DFT results

According to r2SCAN+rVV10, a-Si–Al–O–N (35.8 at.% Si, 4.9 at.% Al, 20.2 at.% O and 39.2 at.% N) (remark: a learned potential made the glass) has a density of 2.95 g/cm³.

At the HSE06 level, a Br_N center in a-Si2N2O (mean over sites) (remark: this method failed its lab check in oxides; a learned potential made the glass; only 1 of 6 sites gave a value) shows an effective correlation energy U (charge +1) of -0.02 eV.

According to HSE06, a Cu_i center in a-Al2HfO5 (mean over sites) (remark: this method missed its lab check; a learned potential made the glass; only 2 of 6 sites gave a value) has a vertical level above valence band (charge 0 to +1) of 2.88 eV, a vertical level below conduction band (charge 0 to +1) of 2.93 eV, a vertical level above valence band (charge 0 to -1) of 5.61 eV and a vertical level below conduction band (charge 0 to -1) of 0.20 eV.

At the r2SCAN level, amorphous B55Si45 oxide (remark: a learned potential made the glass) shows a static dielectric constant of 3.580.

According to r2SCAN+rVV10, a-Ga–In–Sn–O (17.7 at.% Ga, 13.5 at.% In, 7.3 at.% Sn and 61.5 at.% O) (remark: a learned potential made the glass; this method failed its lab check; its conductivities tend to be low) has a Allen-Feldman thermal conductivity (100 K) of 0.434 W/(m K), a Allen-Feldman thermal conductivity (150 K) of 0.574 W/(m K), a Allen-Feldman thermal conductivity (200 K) of 0.671 W/(m K), a Allen-Feldman thermal conductivity (250 K) of 0.738 W/(m K), a Allen-Feldman thermal conductivity (400 K) of 0.843 W/(m K) and a Allen-Feldman thermal conductivity (500 K) of 0.875 W/(m K).

At the r2SCAN+rVV10 level, amorphous B43N29C28 at 3.231 g/cm³ (remark: a learned potential made the glass; the glass is under strong stress) shows a harmonic heat capacity (500 K) of 1.31 J/(g K) and a harmonic heat capacity (600 K) of 1.48 J/(g K).

According to r2SCAN, amorphous Fe72B28 (remark: a learned potential made the glass) has a density of 7.18 g/cm³.

According to r2SCAN, a-Zn–Hf–Sn–O (32.7 at.% Zn, 6.6 at.% Hf, 4.9 at.% Sn and 55.8 at.% O) (remark: a learned potential made the glass) has a static dielectric constant of 15.522.